TaN [P-6m2], Pt migration by the interstitial mechanism
functional: PBEsol on r2SCAN geometries
remark: not checked against measurements; a lower path may be missing
activation energy for migration within the (001) plane: 2.73 eV
upper limit on the migration energy for diffusion in all three dimensions: 4.19 eV
formation energy of the highest transition state for Pt migration, referenced to bulk Pt: 14.82 eV
interstitial migration energy Em along a path that never takes a substitutional site: 1.59 eV

vanadium aluminum carbide (V₂AlC) [P6₃/mmc], vacancy-mediated tin diffusion, occupying the Al lattice site, associated with a missing Al atom
functional: PBEsol on r2SCAN geometries
remark: not checked against measurements; activation energies built on it missed their lab check
activation energy for migration within the (001) plane: 0.81 eV
maximum saddle-point energy of the dopant-moving jumps, with the lowest dopant–vacancy pair as zero: 0.62 eV

tantalum carbide (TaC) [Fm-3m], migration of the iron interstitial
functional: RPBE on r2SCAN geometries
remark: not checked against measurements
migration barrier in all three dimensions: 2.00 eV
formation energy of the highest transition state for Fe migration, referenced to bulk Fe: 7.21 eV

diniobium nitride (Nb₂N) [P-31m], vacancy-mediated zinc diffusion, occupying the Nb lattice site, associated with a missing Nb atom
functional: PBEsol on r2SCAN geometries
remark: not checked against measurements; activation energies built on it missed their lab check
activation energy for migration within the (001) plane: 3.10 eV
upper limit on the migration energy for diffusion in all three dimensions: 3.35 eV
maximum saddle-point energy of the dopant-moving jumps, with the lowest dopant–vacancy pair as zero: 0.50 eV

zinc-blende boron arsenide, migration of the potassium interstitial, path: the lowest for long-range travel, charge +1
functional: DFT (r2SCAN)
remark: not checked against measurements
migration barrier Em: 1.28 eV
migration volume ΔVm = ∂Em/∂P: 1.0 Å^3
strain derivative of the migration barrier for biaxial strain in the (001) plane (tensile positive), minimum over orientations: -31 meV/%
biaxial strain sensitivity of the activation energy for migration, (001) plane, tension positive, signed maximum over orientations: 22 meV/%
(∂Em/∂ε)_min over orientations, uniaxial stress along [110], tension positive: -132 meV/%
upper limit over orientations of the slope of hopping barrier versus tensile strain, uniaxial loading along [110]: 102 meV/%

ditungsten carbide (W₂C) [P-31m], migration of the lithium interstitial
functional: DFT (r2SCAN)
remark: not checked against measurements
activation energy for migration within the (001) plane: 1.74 eV
migration barrier in all three dimensions: 1.93 eV
formation energy of the highest transition state for Li migration, referenced to bulk Li: 4.50 eV

palladium silicide (Pd₂Si) [P-62m], vacancy-mediated aluminum diffusion, occupying the Pd lattice site, associated with a missing Pd atom
functional: RPBE on r2SCAN geometries
remark: not checked against measurements; activation energies built on it missed their lab check
activation energy for migration within the (001) plane: 0.94 eV
upper limit on the migration energy for diffusion in all three dimensions: 1.33 eV
maximum saddle-point energy of the dopant-moving jumps, with the lowest dopant–vacancy pair as zero: 0.35 eV

diffusion of the interstitial N along the coincidence interface of Al-terminated θ-CuAl2(001) with two sheets of graphene, lattice-matched at 3:20 surface cells with a 15° twist, mismatch strain of 3.5% and -0.4% taken up by graphene
functional: rev-vdW-DF2
remark: the same calculation in r2SCAN missed its lab check; an idealized interface
barrier height for diffusive migration along [010]: 1.25 eV
barrier height for diffusive migration along [-100]: 1.25 eV
migration barrier along the easiest direction, referenced to bulk: -0.28 eV
migration barrier in the easiest direction minus the bulk's, plus the segregation energy: -0.08 eV

Si atom adsorbed on the Si-terminated C49-ZrSi₂(130) surface, without reconstruction, thermodynamically most stable termination
functional: DFT (r2SCAN)
remark: this method missed its lab check on pure metals' adatoms; a lower path may exist; this ideal face wouldn't be stable in equilibrium
Em∥, migration barrier in the [001] direction: 0.86 eV
migration barrier across [001]: 1.41 eV
ΔE_mig (⊥ [001], relative to lowest metastable state on path): 1.30 eV

AlIr [Pm-3m], vacancy-mediated cobalt diffusion, occupying the Ir lattice site, associated with a missing Ir atom
functional: RPBE on r2SCAN geometries
remark: not checked against measurements; an upper bound; activation energies built on it missed their lab check
migration barrier in all three dimensions: 4.21 eV
maximum saddle-point energy of the dopant-moving jumps, with the lowest dopant–vacancy pair as zero: 2.95 eV

NbSi2 [P6222], Ni migration by the interstitial mechanism
functional: optB86b-vdW on r2SCAN geometries
remark: not checked against measurements
energy barrier for migration parallel to [100]: 2.13 eV
migration barrier in all three dimensions: 2.37 eV
formation energy of the highest transition state for Ni migration, referenced to bulk Ni: 2.97 eV

pentatitanium trisilicide (Ti₅Si₃) [P6₃/mcm], vacancy-mediated calcium diffusion, occupying the Ti lattice site, associated with a missing Ti atom
functional: DFT (r2SCAN)
remark: not checked against measurements; an upper bound; activation energies built on it missed their lab check
energy barrier for migration parallel to [001]: 2.93 eV
upper limit on the migration energy for diffusion in all three dimensions: 4.00 eV
maximum saddle-point energy of the dopant-moving jumps, with the lowest dopant–vacancy pair as zero: 1.22 eV